First-principles data

Q: What does ωB97M-V/SMD//B3LYP-D4 give for the aqueous cleavage of the Si-O bond of Si(CH(CH3)2)(OH)2-OSiH3 (a cluster model of a low-k film or a silane's monolayer) by water (helped by H3PO4) (extra explicit waters: 3, etchant: 1 M, mechanism: associative) (remark: this method missed its lab check)?
A: The activation free energy at 25 °C (largest rise from the reactants or any earlier minimum) is 100.3 kJ mol⁻¹, the log₁₀(k_TST/s⁻¹) per bond (25 °C, [etchant] = 1 M) is -4.8 and the log10 of the dilute-limit bimolecular TST rate constant per bond in M⁻¹ s⁻¹ at 25 °C is -4.8.

Q: What does transition-state theory on RPBE//r2SCAN+rVV10 give for the etch step (*N)(*O)2Si(NH2) + HF(g) + H2O(g) → (*N)(*O)2SiF + H2O(g) + NH3(g) (HF replacing NH2, with H2O as the proton's relay) on amorphous Si2N2O with 1.7 × 10¹⁴ NH2/cm², 3.4 × 10¹⁴ OH/cm² and 3.4 × 10¹⁴ NH/cm² (site: Si, initial bonds: O 1.63 Å, O 1.64 Å, N 1.71 Å, N 1.72 Å, bond broken: 1.71 Å, cell area: 1.18 nm²) (remark: r2SCAN+rVV10 missed its lab check on barriers; its edge-sharing tetrahedra may be unusually reactive; one patch of a glass that a learned potential made; one site of one small amorphous model; the products lie above the transition state; the surface is metastable, as it has a lower form)?
A: The log10 of the elementary-step rate constant in s⁻¹ from the adsorbed state at T = 25 °C is -0.3, the log10 of the elementary-step rate constant in s⁻¹ from the adsorbed state at T = 250 °C is 5.0 and the log10 of the elementary-step rate constant in s⁻¹ from the adsorbed state at T = 600 °C is 7.7.

Task: estimate the ωB97M-V//ωB97X-D3(BJ) result for the gas-phase reaction CoCp2 + Si(OH)4 → Co(OSi(OH)3)Cp + CpH (second reactant: a molecular model of a silanol, in a model with no Si-H; surface modeled: silica).
Answer: Eckart tunneling factor at the highest transition state (100 °C, quartet path) 1, Eckart tunneling factor at the highest transition state (200 °C, quartet path) 1, Eckart tunneling factor at the highest transition state (300 °C, quartet path) 1 and Eckart tunneling factor at the highest transition state (400 °C, quartet path) 1

Task: estimate the PBEsol ΔSCF on r2SCAN+rVV10 geometries result for a surface Hf atom (bonded to 4 O and 2 F, and to O of the adsorbate; 0.9 Å below the adsorbate-free surface's top heavy atom) beside intact adsorbed MoO2Cl2 on fluorinated (001)-oriented m-HfO2 slab with 7.6 bridge-bonded F atoms per nm² (adsorbed at an areal density of 0.95/nm²) (remark: its lab check passed, but had no case like this; one of several forms of this termination; the surface is metastable, as it has a lower form; partly dissociated, with a bond stretched by over 18%; its calibration, in a metal, may not carry over; less sure for a transition metal in a compound).
Answer: binding energy Eb of the hafnium 4f7/2 level with respect to the vacuum level of the surface without adsorbates (calibrated to one measured line) 22.24 eV

Task: estimate the transition-state theory on PBE0-D3(BJ) result for the gas-phase reaction Ga(NEt2)3 + H2O → Ga(NEt2)2(OH) + HNEt2 (remark: not checked against measurements; the saddle lies below the separated products; the reactants first form a complex; the barrier from the reactants' complex may be much higher).
Answer: base-10 logarithm of the per-molecule reaction rate in s⁻¹ at 200 °C and p(co-reactant) = 100 Pa 4.8, base-10 logarithm of the per-molecule reaction rate in s⁻¹ at 300 °C and p(co-reactant) = 100 Pa 4.2 and base-10 logarithm of the per-molecule reaction rate in s⁻¹ at 400 °C and p(co-reactant) = 100 Pa 3.9

Q: What does r2SCAN give for an O vacancy near the interface of amorphous SiO2 on amorphous InGaZnO4 (1.2 Å into the amorphous InGaZnO4 from interface 2, total charge +2, reaction: H in the O vacancy + H on a nearby anion → the vacancy + H2) (remark: one path at one site in one model; the bonds that change differ from those named; may include a change elsewhere in the stack; the reactants have a lower arrangement; only H's modes are counted; not checked against measurements)?
A: The ZPE correction to Ea,fwd with ordinary hydrogen (protium) is -0.081 eV, the zero-point energy contribution to the forward reaction barrier for deuterium is -0.057 eV, the ΔZPE of the reverse barrier with hydrogen is -0.005 eV, the zero-point contribution to the barrier of the back reaction with deuterium is -0.004 eV, the zero-point vibrational energy (ZPVE) correction to the energy of reaction, with H is -0.075 eV and the zero-point energy contribution to ΔE of reaction, with deuterium is -0.053 eV.

Q: What does r2SCAN + one-dimensional multiphonon theory with HSE06 coupling give for a chromium-on-gallium substitution (Cr_Ga) in IGZO (InGaZnO4) [P2/m] (ordered cations, spin moment of 1 μB in the +2 charge state and 2 μB in the +1 charge state) (remark: from an extrapolated curve; other routes probably dominate; such values missed their lab check badly, and real capture can be far faster)?
A: The hole capture cross section by direct multiphonon emission at 300 K for the defect in charge state +1 is 2.9e-24 cm².

Q: What does HSE06 give for near-interfacial O_i defect in an a-Al2O3/a-InGa3Zn2O8 stack (0.9 Å into the amorphous InGa3Zn2O8 from interface 2, bonded to 1 Al + 1 In + 1 O at charge +2, bonded to 1 Ga + 1 In + 1 Zn at charge -2) (remark: one site in one model; this method missed its lab check)?
A: The one third of the trace of the 17O hyperfine tensor A, atom with the most spin, charge state +1 is -60.4 MHz.

Task: estimate the rev-vdW-DF2 result for the band of the umbrella of CH3 bonded to N (mixed with the antisymmetric deformation of CH3 bonded to N; 6 modes per cell) at the reacting site after the step N-H* + Hf(NMe2)4 → N-Hf(NMe2)3* + HNMe2 on AlN(10-10) with 1 ML NH2 atop surface Al and 1 ML H atop surface N (one per site) (cell covering 0.9 square nanometres) (remark: not checked against measurements; the product may have lower forms).
Answer: integrated IR absorption intensity per cell, polarised along the surface normal 1.1 km/mol

Q: What does r2SCAN-D4//ωB97X-D3(BJ) give for the gas-phase dissociative ionization e⁻ + AlCl2(NMe2) → AlCl2⁺ + NMe2 + 2 e⁻ (remark: not checked against measurements)?
A: The thermodynamic energy threshold E_thr at 0 K is 11.64 eV.

Task: estimate the r2SCAN+rVV10 result for Ti(NMe2)4 adsorbed on hydroxylated bixbyite Y2O3(111), with 3.1 bridging OH per nm² (molecularly adsorbed at 0.52 per nm²) (remark: not checked against measurements).
Answer: adsorption energy E_ads (negative = exothermic) -1.88 eV

Q: What does r2SCAN give for the silicon–hydrogen complex (Si_Ga–H_i) in wurtzite gallium(III) nitride [P63mc] (charge 0, Cs symmetry, local vibrational mode: the 5th highest of 11) (remark: may lie within the host's longitudinal optical band)?
A: The harmonic vibrational wavenumber is 760 cm⁻¹, the harmonic frequency with the defect's ²⁸Si replaced by ³⁰Si is 755 cm⁻¹ and the harmonic vibrational frequency with one ¹⁴N atom 1.82 Å from the defect's Si replaced by ¹⁵N is 756 cm⁻¹.

Q: What does ωB97X-D3(BJ) (ωB97X-V for some structures) give for the gas-phase reaction Ru(C2H5)Cp(CO)2 + SiH(NH2)3 → RuH(C2H5)(CO)2 + Si(NH2)3(cyclo[CHCHCHCHCH]) (second reactant: a molecular model of a hydride on nitride; surface modeled: silicon nitride)?
A: The entropy of reaction at 298 K and 1 bar is 28.1 J/(mol K) and the reaction zero-point energy change ΔE_ZPE is -9.8 kJ mol⁻¹.

Task: estimate the PBEsol ΔSCF on r2SCAN+rVV10 geometries result for a Cl atom (in Cl4Mo; bonded to Mo, and to Al of the surface; Cl-Mo 2.55 Å, Cl-surface Al 2.23 Å) of the adsorbed product of the step MoCl5 → MoCl4* + Cl* on clean α-Al2O3(0001) surface (adsorbed at an areal density of 0.73/nm²) (remark: its lab check passed, but had no case like this; the product may have lower forms).
Answer: binding energy Eb of the chlorine 2p3/2 level with respect to the vacuum level of the surface without adsorbates (calibrated to one measured line) 204.65 eV

Task: estimate the r2SCAN + harmonic transition-state theory result for an O vacancy near the interface of m-HfO2(001) on a-SiO2 (0.8 Å into the monoclinic HfO2 from interface 2, total charge +1, reaction: H in the O vacancy → the vacancy + H on a nearby anion) (remark: one path at one site in one model; only H's modes are counted; no tunnelling; not checked against measurements).
Answer: KIE (kH/kD) of the forward reaction at 125 °C 1.9, KIE (kH/kD) of the forward reaction at 400 °C 1.6, reverse H/D kinetic isotope effect at 125 °C 4.8 and reverse H/D kinetic isotope effect at 400 °C 2.7

Q: What does r2SCAN+rVV10 give for the reaction Ca-O + H2O → Ca-OH + H-O of one molecule with one Ca-O bond in CaMgSi2O6 with an amorphous structure (at one 2.27 Å bond picked as typical, with the attacked Ca bonded to 6 O, and the leaving O to 1 Si and 2 Ca at angles of 117° and 135° to the bond, at the transition state) (remark: a learned potential made the glass; other bonds change too; the attacked bond doesn't fully break)?
A: The imaginary normal-mode frequency with the remainder of the glass matrix immobilized is 686 cm⁻¹, the internuclear distance r between the attacked calcium and the leaving oxygen is 3.15 Å, the Ca–O_mol distance at the attacked Ca is 2.35 Å, the distance between the O of the molecule and the transferred H is 2.15 Å and the leaving O–transferred H separation is 0.96 Å.